Task: estimate the SevenNet-l3i5 (machine-learned potential) result for TaWMoAl [F-43m, No. 216].
Answer: frequency of the lowest Γ-point optical mode (negative values denote imaginary frequencies) 115.2 1/cm